Task: estimate the r2SCAN meta-GGA result for TaNiB2 (Pnma).
Answer: formation energy from the elements -0.67 eV per atom